Crystal  Space group  Theory  Bulk modulus [GPa]
NiCr3C4  Pmmm  PET-OMat-S (machine-learned potential)  283